First-principles data

Formula, Space group, Case, Theory, Result
Ga1 O32 Sc15 Zn8, R-3m, NM calculation, DFT-HSE06, volume per atom 11.8 Å^3/atom
Cd2 S1 Se2 Zn1, Cmc21, oxygen interstitial (O_i), r²SCAN+rVV10, binding energy for single-O insertion 0.14 eV; volume occupied by a single inserted O atom 9.4 Å3; Δμ_tot of the cell upon incorporation of a single O atom 0.00 Bohr magnetons
C3 O2 Ti6 (131) surface, C2/m, -, DFT-r2SCAN, work function φ 3.15 eV
monoclinic Ga2O3, -, nitrogen interstitial (N_i), the study of a defect in DD-RSH-CAM (with r²SCAN's lattice and size correction), depth of the defect donor level below the conduction band edge (DD-RSH-CAM functional) 2.48 eV; defect acceptor level above the VBM (DD-RSH-CAM) 5.49 eV; deepest defect level from the nearest band edge (DD-RSH-CAM) 2.67 eV
O40 Pd8 Se15 Sn1, P1, -, HSE06+D3, heat of formation -0.65 eV per atom
N3 Ti4 Zn1, P63/mmc, dilute Cu impurity, DFT-r2SCAN, Cu solution enthalpy 0.53 eV; Cu solution enthalpy at saturation 0.89 eV; Cu impurity relaxation volume Ω_rel -1.1 Å3; ΔH_sol(saturation) − ΔH_sol(elemental reference) 0.35 eV
K1 O6 Rb3 Te2, P-3m1, -, DFT-r2SCAN, heat of formation -1.63 eV per atom
Ge1 Si1 Ta1, P3212, -, DFT-r2SCAN, Wulff-averaged surface energy 1.82 J/m^2; ECS flatness 1; Wulff shape elongation 1.1; equilibrium morphology sphericity 0.97; ΔEf (5 nm particle) -0.088 eV per atom
H1 O2 Tl1 (110) surface, Pmn21, -, DFT-r2SCAN, E_surf 0.71 J/m^2
Au1 Gd1 Zn2, Fm-3m, -, DFT-r2SCAN, maximum atomic magnetic moment μ_max 7.10 Bohr magnetons; saturation magnetisation μ_0M_s 0.00 T; absolute DOS spin polarization at EF 0.00 %; energy advantage of parallel spin alignment over the best alternative arrangement -19 meV per magnetic atom
Cu7AuP8N16, I-4, -, B3LYP, heat of formation -0.06 eV per atom
Cs3 F6 La1, P21/c, -, DFT-r2SCAN, ρ 4.26 g/cc; energy relative to the most stable decomposition products 24 meV/atom; cohesion energy 4.63 eV per atom
AgCuZnSnTe4, I-4, -, DFT-HSE06, volume per atom 30.6 Å^3/atom
Al8 Fe4 Tb1, I4/mmm, -, DFT-r2SCAN, volume per atom 14.6 Å^3/atom
TiW2Re, Immm, (010) surface, DFT-PBEsol, work function φ 4.69 eV
Re1 S1 Se1, P-1, arsenic-for-selenium substitution (As_Se), "the study of a defect (r²SCAN+rVV10, along one configuration coordinate)", total Huang-Rhys (HR) factor of the defect centre 3.8; room-temperature linewidth of the acceptor emission band 0.17 eV